{"compound": "ordered NbW₀.₅Mo₀.₅", "system": "(110) surface slab, about 9 Å thick", "method": "MS0", "density of states within about 0.2 eV of the Fermi level [states/eV per atom]": 0.871}
{"compound": "LaTl₅S₄ (lanthanum thallium sulfide)", "space_group": "C2/m, No. 12", "method": "PET-OMat-S (machine-learned potential)", "energy of formation [eV/atom]": -0.83}